DFT results

Zn_Sn in Ti3Sn (Pm-3m) (1-in-8 replacement) was studied in PET-OMAD-S (machine-learned potential), where its substitution energy E_sub equals 0.9 eV. Within DFT (r2SCAN), Hf_Y in YNi5B2 (Immm) (1-in-4 replacement) is found to have a lattice parameter a of 3.430 Å, a lattice parameter b of 6.098 Å, a unit-cell parameter c of 8.286 Å, a ⟨d⟩ from the doped site to its 18 NNs of 2.872 Å and a ΔV_atom/V_atom of -1.687 %. Neutral S_i in La2GeS5 (Pbam) (32 atoms per supercell, pure elements as reference) was studied in DFT-PBEsol, where its ΔE_f equals 1.2 eV. Within DFT (r2SCAN), TaRh2(100) (Cmmm) (3.9 Å thin film) is found to have a DOS within ~0.2 eV of E_F of 0.771 states/eV per atom. Within DFT (r2SCAN), the (111) surface of Rh3Sn (Pm-3m) (9.0 Å film) is found to have a mean nearest-neighbour distance of 2.710 Å, a slab thickness between the outermost nuclei of 6.971 Å and a shortest nearest-neighbor distance of 2.695 Å. Within r2SCAN+rVV10, Cd_Al in NbNiAl2 (P4/mmm) (1-in-16 replacement) is found to have a substitution energy E_sub of 1.5 eV. Ni_Cu (site 2 of 2) in KCu2NbSe4 (Pm) (1-in-8 replacement) was studied in hybrid DFT (HSE06), where its lattice parameter a equals 5.731 Å, its lattice parameter b equals 7.830 Å, its unit-cell parameter c equals 10.05 Å, its ⟨d⟩ from the doped site to its 4 NNs equals 2.429 Å and its ΔV_atom/V_atom equals -0.194 %. Sn_Rh in A15 Nb3Rh (1-in-8 replacement) was studied in TM, where its DOS within ~0.4 eV of E_F equals 0.922 states/eV per atom. Within SOGGA, neutral O_i in LaCu4P3 (P4/mmm) (supercell of 32 atoms) is found to have a DOS within ~0.4 eV of E_F of 0.355 states/eV per atom. GaAlNAs(110) (P2221) (3.6 Å thin film) was studied in hybrid DFT (HSE06) (remark: doubtful: it includes the strain energy of another functional's geometry), where its surface formation energy equals 0.1 J/m^2. Cd substituting for Mg in CaMg4Pd2 (P42/mnm) (1 in 16) was studied in optB88-vdW, where its DOS within ~0.4 eV of E_F equals 0.412 states/eV per atom. Within hybrid DFT (HSE06), CuCdGaS3 (Cm) is found to have a B_0 of 68 GPa. RhCoZnAl (F-43m) was studied in hybrid DFT (HSE06), where its computed energy gap equals 0.0 eV. Within hybrid DFT (HSE06), Hf3N4 (hafnium(IV) nitride) (R-3m) is found to have a lattice parameter a of 3.396 Å, a unit-cell parameter c of 25.20 Å, a ρ_calc of 11.71 g/cm3, a mean nearest-neighbour distance of 2.129 Å and a shortest nearest-neighbor distance of 2.028 Å. Experimentally, Hf3N4 (cubic (c-Hf3N4), I-43d) has a density of 13.06 g/cm³. In_Sn in AgCu2SnSe4 (I-42m) (1-in-4 replacement) was studied in optPBE-vdW, where its DOS within ~0.4 eV of E_F equals 0.550 states/eV per atom. Within BLYP, WPd6Zn (P4/mmm) is found to have a DOS within ~0.4 eV of E_F of 0.487 states/eV per atom. Within r2SCAN+D3(BJ)-ATM, vanadium incorporated on the Sn sublattice in Cu2ZnSnS4 (CZTS) (Pmn21) (1-in-4 replacement) is found to have a total spin magnetic moment of the cell of 1 Bohr magnetons and a maximum local spin moment of 1.201 Bohr magnetons. Neutral Sn_Ca in CaLaInSn (F-43m) (32 atoms per supercell, pure elements as reference) was studied in DFT (r2SCAN) (remark: doubtful), where its ΔE_f equals 1.1 eV. Within EAM (force field), Co4Pt5Ni (P4/mmm) is found to have a single-crystal elastic constant C44 of 94.76 GPa, a ν_VRH of 0.372, a longitudinal sound velocity v_l (polycrystalline) of 4.391 km s⁻¹, an isotropic aggregate V_S of 1.980 km s⁻¹ and an elastic-constant Debye temperature T_D of 283.9 K. Nb3WS8 (Cm) was studied in rVV10, where its DOS within ~0.4 eV of E_F equals 0.564 states/eV per atom. Ta substituting for Cu in stannite Cu2ZnGeSe4 (I-42m) (1 in 8) was studied in vdW-DF3-opt2, where its computed highest occupied to lowest unoccupied eigenvalue gap equals 0.000 eV. Within DFT (r2SCAN), CaPdIn2(001) (Cmcm) (15.5 Å thin film) is found to have a work function Φ of 4.1 eV. Ni_Fe (12-fold site) in Fe5Al8 (I-43m) (1-in-10 replacement) was studied in hybrid DFT (HSE06) (remark: doubtful: it includes the strain energy of another functional's geometry), where its substitution energy E_sub equals -0.7 eV. Within DFT (r2SCAN), neutral V_Bi in Pd3Au4Bi (I4/mmm) (supercell of 32 atoms) is found to have an average outward movement of the atoms coordinating the defect site of -0.090 Å and a largest displacement magnitude among host-lattice atoms of 0.095 Å. Neutral Pt_Pd in MgPt4Pd4 (I4/mmm) (27 atoms per supercell, pure elements as reference) was studied in PET-OMAD-S (machine-learned potential), where its ΔE_f equals 0.0 eV. Sr_La (6-fold site) in La3Al2 (P4/mbm) (1-in-18 replacement) was studied in r2SCAN+SOC, where its DOS within ~0.4 eV of E_F equals 1.105 states/eV per atom. Co2Ni3Cu2(100) (I4mm) (6.1 Å thin film) was studied in DFT-PBEsol, where its surface formation energy equals 2.6 J/m^2. Within DFT (r2SCAN), neutral V_Co (site 5 of 7) in PdCo7Si2Ge2 (Pm) (supercell of 24 atoms) is found to have a DOS within ~0.4 eV of E_F of 0.670 states/eV per atom, a spin polarisation in the vicinity of the Fermi level of -42.89 %, a total spin magnetic moment of the cell of 10.26 Bohr magnetons and a maximum local spin moment of 1.369 Bohr magnetons. Ta4MoC4(100) (I4/m) (10.4 Å thin film) was studied in hybrid DFT (HSE06), where its work function Φ equals 3.6 eV. Pd_Si in C54 titanium disilicide (1-in-24 replacement) was studied in WC, where its DOS within ~0.4 eV of E_F equals 0.464 states/eV per atom. Ta_Y in Mg3Y3Ir2Zn (P31m) (1-in-9 replacement) was studied in PET-OMat-S (machine-learned potential), where its substitution energy E_sub equals 1.6 eV. Within DFT-PBEsol, a neutral Ac vacancy in NaAcFeH6 (P3m1) (54-atom cell) (remark: doubtful) is found to have a computed widest DOS gap near the Fermi level E_F of 0.577 eV.